DFT results

[hybrid DFT (HSE06)] KAgO (I4/mmm, No. 139): theoretical VBM–CBM gap = 2.97 eV
[r²SCAN+rVV10] BaBi2O4 (C2/m, No. 12): theoretical VBM–CBM gap = 3.03 eV